DFT results

Within rev-vdW-DF2, the reaction N(CH3)3* → CH3N(CH2)CH3* + H* on W(110) (remark: not checked against measurements) is found to have a surface reaction energy ΔE, each adsorbate in its own cell of -0.84 eV.
CH<sub>3</sub>CH(CH<sub>3</sub>)OH* dissociation to CH<sub>3</sub>CH(CH<sub>2</sub>)OH* and H* on the Ru(0001) surface with 1.9 preadsorbed EtCp ligands per nm² (A = 1.59 nm²) was studied in harmonic transition-state theory on rev-vdW-DF2 (remark: this method missed its lab check on clean surfaces' barriers; any barrier to entering the layer is left out; may be too fast, as any rise to the separated fragments isn't counted), where its log10 of the reactive sticking probability at 300 °C, assuming no blocking by the layer equals -4.8.
Within r2SCAN-D4//ωB97X-D3(BJ), gaseous HfCl2(OMe) (name: dichloro(methoxo)hafnium) (remark: not checked against measurements) is found to have a VIE of 7.46 eV, an adiabatic ionization energy of 7.13 eV, a vertical electron affinity of 0.73 eV, an AEA of 0.75 eV and an anion VDE of 0.85 eV.
Within DFT-r2SCAN, Si_3≡Si• near SiO<sub>2</sub> on Si<sub>0.75</sub>Ge<sub>0.25</sub>(001) strained to the Si lattice (0.8 Å into the Si0.75Ge0.25 from interface 2, total charge 0, reaction: Si• + H2 → Si-H + H) (remark: one path at one site in one model; the released atom ends up bonded, not free; an end point may not be fully relaxed; the path dips below its end; the same calculation in HSE06 missed its lab check) is found to have a final-state energy relative to the isolated neutral dangling bond and gas-phase H<sub>2</sub> of 0.46 eV.
Within r2SCAN+rVV10, a wurtzite Al<sub>0.75</sub>Sc<sub>0.25</sub>N(0001) film sandwiched between two W(110) electrodes under short-circuit boundary conditions (8 cation planes thick, ordered alloy with zigzag chains of the rarer cation, bcc W strained to fit the film, abrupt single-domain model, at the interface that the polarization points away from) (remark: not checked against measurements; the electrode is strained by up to 6.7%) is found to have an interface distance d from the film's terminal cations to the electrode's first atomic layer of 2.61 angstrom, an out-of-plane buckling of the electrode's atomic layer adjacent to the film of 0.51 angstrom, a Q<sub>Bader</sub>/A of the electrode's nearer half of 3.64 e/nm², a mean N Bader charge (outermost N sites of the film) of -2.04 e and a maximum N–cation rumpling at the film's termination (positive for N outward) of 0.78 angstrom.
the gas-phase reaction GeCl(NH2)3 → GeCl(NH2)2 + NH2 was studied in PBE0-D3(BJ) (remark: not checked against measurements), where its bond dissociation energy at 298 K (as an enthalpy) equals 350.4 kJ mol⁻¹ and its reaction entropy change at 298 K, 1 bar equals 172 J/(mol K).
Within optB88-vdW//r2SCAN+rVV10, the reaction OH* + nPrCOOH → C4H7O2* + H2O (nPrCOOH = butanoic acid) on amorphous Al2O3 with 7.2 OH per nm² (1.11 nm² cell) (remark: r2SCAN+rVV10 missed its lab check on barriers; one patch of a glass that a learned potential made; the slab has a lower form) is found to have an E<sub>a</sub> from the adsorbed state of 0.52 eV and a transition-state energy relative to the separated reactants of -1.04 eV.
the gas-phase reaction Mo(N(CH3)2)4 + cyclo[CH2SiH2CH2SiH2] → Mo(CH2SiH2CH2SiH2N(CH3)2)(N(CH3)2)3 (second reactant: a molecular model of a carbosilane ring of two Si; surface modeled: a low-k organosilicate) was studied in transition-state theory with Eckart tunneling on PW6B95-D3(BJ)//ωB97X-D3(BJ) (remark: not checked against measurements; another of the model's groups binds in the highest saddle, which may lie too low), where its log10 rate constant (cm3 molecule-1 s-1, 100 °C, high-P limit) equals -23.0, its log10 rate constant (cm3 molecule-1 s-1, 200 °C, high-P limit) equals -21.6, its log10 rate constant (cm3 molecule-1 s-1, 300 °C, high-P limit) equals -20.7 and its log10 rate constant (cm3 molecule-1 s-1, 400 °C, high-P limit) equals -19.9.
A Zn atom (bonded to 4 O; 2.20 Å from the defect) at an O vacancy (charge 0; the missing O was bonded to 3 In and 1 Zn; nearest metals In at 1.3 Å, In at 2.1 Å, Zn at 2.2 Å, In at 2.9 Å and Ga at 3.0 Å) in amorphous InGaZnO4 was studied in DFT-r2SCAN (remark: such values missed their lab check; a learned potential made the glass), where its ⁶⁷Zn C_Q equals -18.0 MHz and its quadrupole asymmetry parameter η equals 0.22.
Within r2SCAN+rVV10, one H2O molecule on free-standing monolayer h-BN with a six-atom hole (one ring) whose 6 rim atoms each carry one H (at the transition state for passing through) is found to have a pore widening, taken as the average in-plane shift of the nearest atoms away from the guest of -0.01 angstrom, a maximum atomic displacement in the sheet of 1.51 angstrom, a ΔE<sub>def</sub> of the membrane of 0.56 eV and a total magnetic moment μ<sub>tot</sub> (spin contribution) of 0.00 μB.
Within DFT-r2SCAN, S substituting for Ni at the Σ5 (210)[001] symmetric tilt grain boundary in CsCl-type NiAl (substituting for Ni 0.3 Å from the boundary plane, one solute atom per 0.73 nm²) (remark: not checked against measurements) is found to have an E<sub>seg</sub> relative to a substitutional site in bulk NiAl (negative if bound) of -1.49 eV.
Within DFT-r2SCAN, the 24 In atoms in a-In-Zn-O (cation ratio In:Zn = 1:2) (defect-free quenched configuration #2) (remark: not checked against measurements; a learned potential made the glass) is found to have an average initial-state chemical shift in In 1s binding energy for the 10 sites that are 5-fold coordinated by oxygen, referenced to the mean over all indium sites of 0.03 eV and an average initial-state chemical shift in In 1s binding energy for the 12 sites that are 6-fold coordinated by oxygen, referenced to the mean over all indium sites of -0.07 eV.
Within r2SCAN-D4//ωB97X-D3(BJ), the electron-attachment-induced fragmentation of vapor-phase CF<sub>3</sub>CH<sub>2</sub>I into CF<sub>3</sub>CHI⁻ and neutral H (parent molecule: 1,1,1-trifluoro-2-iodoethane) (remark: not checked against measurements) is found to have a thermochemical threshold at 0 K of 2.15 eV.
Within rev-vdW-DF2, Ir(acac) adsorbed on Ir(111) (acac: acetylacetonate) is found to have a total net Bader charge summed over the adsorbate atoms of -0.18 e, a change in work function due to adsorption of one adsorbate per 1.03 nm² of -1.13 eV and a highest harmonic vibrational frequency of the adsorbate of 3066 1/cm.
gas-phase CoOCl<sub>2</sub> fragmenting into CoOCl and atomic chlorine was studied in CCSD(T)//ωB97X-D3(BJ) (remark: not checked against measurements; some of this molecule's thresholds have a large triples correction), where its dissociation energy at 0 K equals 1.86 eV.
the gas-phase reaction Ti(iPr)Cl3 → TiHCl3 + propene was studied in ωB97M(2)//PBE0-D3(BJ) (remark: not checked against measurements; the saddle lies below the separated products), where its single-step barrier height in enthalpy at 298 K equals 135.6 kJ mol⁻¹.
Within LAK on r2SCAN geometries, a Zn atom (bonded to 4 O; 3.70 Å from the defect) at an O vacancy (charge +2; the missing O was bonded to 1 In, 1 Ga and 2 Zn; nearest metals Ga at 1.9 Å, In at 2.4 Å, Zn at 2.4 Å, Zn at 2.9 Å and Zn at 3.0 Å) in amorphous In-Ga-Zn oxide (In:Ga:Zn = 3:1:2) (remark: such values missed their lab check; a learned potential made the glass; includes a lasting rearrangement of the glass) is found to have a ⁶⁷Zn C_Q of 17.1 MHz.
Within B2GP-PLYP-D3(BJ)//ωB97X-D3(BJ), the gas-phase dissociative ionization e⁻ + InMe(OH)2 → InMe(OH) + OH⁺ + 2 e⁻ (remark: not checked against measurements) is found to have a thermochemical threshold at 0 K of 16.64 eV.
Within ωB97M-V//ωB97X-D3(BJ), the gas-phase dissociation SnH2(NHMe2)⁻ (in loosely held pieces) → SnH(NHMe2)⁻ (as loosely held pieces) + H (remark: not checked against measurements) is found to have an energy of dissociation at 0 K of 2.67 eV.
an intermediate of the gas-phase ligand exchange Ir(MeCp)(cod) + AlH3 → IrH(cod) + AlH2(MeCp) (singlet, with both the old and the new bonds; cod: 1,5-cyclooctadiene) was studied in r2SCAN-D4//ωB97X-D3(BJ) (remark: not checked against measurements), where its ΔH_298 with respect to the isolated reactants equals -90.6 kJ mol⁻¹.
the ligand redistribution PtCl2(CO)2(g) + SiH2I2(g) → PtClI(CO)2(g) + SiH2ClI(g) was studied in ωB97X-D3(BJ), where its ΔS<sub>r</sub>(T = 298 K, P = 1 bar) equals 10.1 J/(mol K) and its ΣZPE(products) − ΣZPE(reactants) equals 0.1 kJ mol⁻¹.
Within DFT-r2SCAN, interstitial hydrogen diffusion in Mo<sub>3</sub>Si (Pm-3n) (remark: not checked against measurements) is found to have a 3D migration energy barrier E<sub>m</sub> without zero-point correction of 0.36 eV and a migration energy for three-dimensional diffusion including zero-point energy of 0.28 eV.
Within DFT-r2SCAN, a Pd<sub>Hf</sub> center in monoclinic HfO<sub>2</sub> (μ<sub>tot</sub>(q = -2) = 0 μB, μ<sub>tot</sub>(q = -3) = 1 μB) is found to have a mass-weighted lattice relaxation ΔQ between the -2 and -3 charge states of 1.97 amu^½ Å and a largest atomic displacement between the -2 and -3 charge states of 0.19 angstrom.
HF-induced Si–C bond rupture in Si(CH<sub>2</sub>SiH<sub>3</sub>)<sub>2</sub>F-CH<sub>2</sub>SiH<sub>3</sub> (a molecular model of SiC or SiCO) in aqueous media (associative attack at 1 molar etchant, with 3 more water molecules included explicitly) was studied in PBE0-D3(BJ)/SMD//B3LYP-D4 (remark: this method missed its lab check; the change with temperature is unreliable), where its lg(k/s⁻¹) per bond from Eyring theory at 80 °C and c(etchant) = 1 mol/L equals -12.9.